{"compound": "PtPd3", "space_group": "P-6m2", "method": "optB88-vdW", "cell volume per atom [Å3/atom]": 15.4}
{"compound": "In₂Al₂PAsSb₂", "space_group": "Fmm2", "method": "TPSS", "remark": "doubtful: it includes the strain energy of another functional's geometry", "formation energy [eV atom⁻¹]": -0.19}
{"compound": "InCd₉Sb₂", "space_group": "P-3m1", "method": "MACE-MPA-0 (machine-learned potential)", "formation energy [eV atom⁻¹]": 0.05}
{"compound": "LiNaK₂S₂", "space_group": "P-4m2", "method": "GGA-PBEsol", "arithmetic mean of the Voigt and Reuss shear moduli [GPa]": 15.18, "Hill-averaged Young's modulus [GPa]": 38.64, "stiffness matrix element C11 [GPa]": 51.42, "stiffness matrix element C12 [GPa]": 12.58, "stiffness matrix element C13 [GPa]": 20.87}
{"compound": "GeBiTe₂Se", "space_group": "C2", "system": "-0.5% biaxial strain in the (001) plane", "method": "PET-OMat-S+D3(BJ) (machine-learned potential)", "lowest Γ-point phonon frequency excluding acoustic modes (imaginary reported as negative) [cm⁻¹]": 19.81}
{"compound": "AlCs₂Cl₅", "space_group": "I4mm", "method": "DD-r2SCANH", "calculated minimum direct energy gap [eV]": 7.867}
{"compound": "Al₂GaInSb₂As₂", "space_group": "Cm", "method": "HSE06 hybrid DFT", "cell volume per atom [Å3/atom]": 27.3}
{"compound": "Sn₃In₅Ni₄", "space_group": "P-43m", "method": "HSE06 hybrid DFT", "bulk modulus K [GPa]": 95}
{"compound": "NbInO₄", "space_group": "Pnc2", "method": "SevenNet-l3i5 (machine-learned potential)", "formation energy [eV atom⁻¹]": -2.15}
{"compound": "Zn₄Cd₃Se₇", "space_group": "R3", "method": "Stillinger-Weber (force field)", "arithmetic mean of the Voigt and Reuss shear moduli [GPa]": 30.02, "Hill-averaged Young's modulus [GPa]": 77.43, "stiffness matrix element C11 [GPa]": 104.3, "stiffness matrix element C12 [GPa]": 41.61, "stiffness matrix element C13 [GPa]": 38.40, "stiffness matrix element C33 [GPa]": 106.6}
{"compound": "MoZr₅", "space_group": "C2/m", "method": "GGA-PBEsol", "cell volume per atom [Å3/atom]": 20.8}
{"compound": "La₂Zn₂GeSn", "space_group": "Amm2", "method": "TM", "calculated bandgap energy [eV]": 0.00}